{"formula": "TlC4O2F2", "sg": "P-1", "xc": "SOGGA", "calculated electronic band gap [eV]": 2.8}